Computed values

DFT-r2SCAN predicts that Na2SrCdSb2 (P-4m2) has a mean atomic volume of 32.6 Å^3/atom.
DFT-PBEsol gives Ti6CoPt (I4/mmm) ((001) plane strained biaxially by +1%) (remark: doubtful: the average over energy may be far from the value at the Fermi level itself, and can even change the other way) a density of states within about 0.2 eV of the Fermi energy of 1.236 states/eV per atom.
DFT-r2SCAN predicts that CSi3 (P-4m2) has a computed minimum vertical band gap of 0.282 eV.
DFT-PBEsol gives CuIn4 (I41/a) a density of 7.793 g/cm^3, an average nearest-neighbor distance of 2.722 Å, an a-axis length of 6.013 Å, a unit-cell parameter c of 12.32 Å and a mean distance between the copper site and the 8 closest atoms of 2.731 Å.
optB88-vdW gives Al2Se3S2 (Cm) a hole eff. mass (directional harmonic avg.) of 2.247 m0.
PBEsol+DMFT predicts that CoNi4Al5 (P3m1) ((0001) plane strained biaxially by -2.4%) has a largest lasting magnetic moment of any d shell in the paramagnetic regime of 0.504 μB, a largest instantaneous d-electron local moment of 1.494 μB and a quasiparticle mass enhancement factor m*/m_b of 1.567.
r2SCAN+rVV10 gives SnWSe4 (P2/m) a bulk modulus of 38 GPa.
DFT-PBEsol gives GaAl4PAs4 (Imm2) an isotropic aggregate V_S of 3.308 km/s, a Debye temperature Θ_D from the average sound velocity of 388.8 K and a hole eff. mass (directional harmonic avg.) of 0.236 m0.